Simulation summary

Compound, Symmetry, Case, Theory, Remark, Result
HfS2 (P-3m1) with 5.56% of the S sites occupied by N (1.7×10²¹ cm⁻³), -, "layered bulk crystal, periodically repeated neutral dopants, lattice parameters fixed at the undoped r2SCAN+rVV10 values", r²SCAN on r²SCAN+rVV10 geometries, the same calculation in HSE06 missed its lab check, change from spin-orbit coupling in the optical effective mass (undoped host with as many holes in rigid bands) 7 %
"aqueous conversion of [Ce(C2O4)2(H2O)5] (capped square antiprismatic, singlet, ligand bound by 4 carboxyl O) to [Ce(C2O4)2(H2O)4] (square antiprismatic, singlet, ligand bound by 4 carboxyl O)", -, "balanced by liquid water; ligand, in any protonation state: oxalate", r²SCAN-D4/SMD//B3LYP-D4 with no outer waters, not checked against measurements, standard Gibbs energy change at 25 °C -2.4 kJ/mol
cubic CaF2, -, "rhenium on the calcium site, under the most favourable growth conditions for the dopant, Δμ_Re = 0 eV and Δμ_Ca = -6.83 eV relative to the elemental phases", r²SCAN with HSE06 band edges, an unsure finite-size correction; not checked against measurements, formation energy with Fermi level at valence band top (charge +4) -10.21 eV; formation energy with Fermi level at valence band top (charge +3) -9.32 eV; formation energy with Fermi level at valence band top (charge -3) 28.40 eV; formation energy with Fermi level at valence band top (charge -4) 37.54 eV
wurtzite GaN, P63mc, "Al on Ga's site next to Li on Ga's site, charge -1, spin 1/2, about C1 symmetry, nucleus: N with 3 Ga at 1.94 Å, with the most spin", DFT-HSE06, -, net p spin on the atom (in its PAW sphere) 0.519 electrons
reaction Ir(MeCp)(cod)(g) + 9/2 CH3OH(g) → Ir(s) + 7 C2H4(g) + 9/2 HCHO(g), -, "cod: 1,5-cyclooctadiene", CCSD(T) with measured sublimation enthalpies, -, reaction enthalpy at 298 K 6.41 eV
the reaction Si3H8* → SiH3SiH2* + SiH3* on Co/Si-terminated CoSi(100) precovered with 8.5 Cl per nm², -, 1.17 nm² cell, harmonic transition-state theory on optB88-vdW//rev-vdW-DF2, "the same calculation in rev-vdW-DF2 missed its lab check on clean surfaces' barriers; the surface itself rearranges; no saddle, and the path may rise further", "log10 of the reaction probability per collision from the gas (300 °C, if the layer doesn't block it) -21.4"
fluorinated wurtzite ZnO(10-10) with 11.9 F/nm², -, "ligand transfer F* + SiHCl3 → Cl* + SiHFCl2, which hands Cl to a top Zn atom (originally bonded to 4 F and 1 O), 1.34 nm² surface cell", r²SCAN+rVV10, "not checked against measurements; the surface is metastable, as it has a lower form", adsorption energy before reaction (negative if bound) -0.54 eV
"dried amorphous SiO2, with strained, exposed Si and 1.4 free OH per nm²", -, "reaction O-H* + Si2Cl6 → O-Si(SiCl3)Cl2* + HCl (first ligand exchange; SiCl3 = trichlorosilyl), 1.45 nm² supercell", RPBE//r²SCAN+rVV10, "not checked against measurements; may bind too strongly, as part of the slab is held; one patch of a glass that a learned potential made", adsorption energy before reaction (negative if bound) 0.60 eV
"O-vacancy defect with NH added, near the a-SiO2/a-InGaZnO4 heterointerface", -, "in the amorphous InGaZnO4, 0.7 Å away from interface 2", DFT-r2SCAN, one site in one model; shallow levels aren't counted, stable charge with the Fermi level at the VBM of amorphous InGaZnO4 2 e; stable charge with the Fermi level at the CBM of amorphous InGaZnO4 0.00 e
cubic Ni3Si (nickel silicide), Pm-3m, "bismuth diffusing by the vacancy mechanism, starting from an Bi_Ni–V_Ni pair, whose minimum-energy arrangement puts Bi on the Si sublattice", RPBE on r²SCAN geometries, not checked against measurements; the host rearranges differently round the pair and the lone vacancy, solute-vacancy binding energy (positive if they attract) 1.63 eV
amorphous Ga2O3, -, "Ga atom (bonded to 5 O; 3.67 Å from the defect) at an O vacancy (charge 0; the missing O was bonded to 2 Ga; nearest metals Ga at 1.4 Å, Ga at 1.6 Å, Ga at 2.7 Å, Ga at 3.6 Å and Ga at 3.6 Å)", LAK on r²SCAN geometries, such values missed their lab check; a learned potential made the glass, quadrupole coupling C_Q of ⁷¹Ga 13.5 MHz
Si-Si bond cleavage in Si(SiH3)2(OH)-SiH3 (a cluster model of silicon) by NH3 in aqueous solution, -, "1 M etchant, 3 more waters treated explicitly, associative channel", DLPNO-CCSD(T)/CBS//B3LYP-D4 plus ωB97M-V/SMD solvation, "this method missed its lab check; no saddle was found, so a constrained structure stands in for it", "Gibbs energy of the first transition state relative to the separated reactants (Si-N forms, 25 °C) 63.9 kJ/mol; Gibbs energy of the second transition state relative to the separated reactants (Si-Si breaks, 25 °C) 130.2 kJ/mol"
an O vacancy with added F near the interface of HfO2 on Si(001), -, "6.5 Å into the amorphous HfO2 from interface 1, the upper (001) face of Si against HfO2", DFT-r2SCAN, one site in one model; a lower structure may be missing; not checked against measurements, binding energy (positive if bound) relative to interstitial F 6.0 Å into the amorphous HfO2 (Fermi level at the VBM of Si) 2.25 eV; binding energy (positive if bound) relative to interstitial F 6.0 Å into the amorphous HfO2 (Fermi level at mid-gap of Si) 2.25 eV
SiH3CH3 adsorbed on Si-terminated CoSi2(111) precovered with 3.6 CO per nm², -, 1.12 nm² cell, optB88-vdW//rev-vdW-DF2, the same calculation in rev-vdW-DF2 missed its lab check on clean surfaces, adsorption energy (negative if bound) -0.46 eV; change in adsorption energy from the clean surface (positive if weaker) -0.11 eV
cyclo[C(CHCH3)CHCHCHCH] adsorbed on Rh(100), -, -, optB88-vdW//rev-vdW-DF2, the same calculation in rev-vdW-DF2 missed its lab check on binding energies, harmonic free energy of adsorption at 10 Pa (200 °C) -2.46 eV; harmonic free energy of adsorption at 10 Pa (300 °C) -2.16 eV; harmonic free energy of adsorption at 10 Pa (400 °C) -1.86 eV
cubic BN, F-43m, "nickel on the boron site, charge 0, spin 3/2, about Td symmetry, nucleus: Ni with 4 N at 1.79 Å, part of the defect and with the most spin", DFT-HSE06, -, net spin on the atom (in its Voronoi cell) 1.835 electrons; net s spin on the atom (in its PAW sphere) -0.001 electrons; net p spin on the atom (in its PAW sphere) 0.120 electrons; net d spin on the atom (in its PAW sphere) 1.623 electrons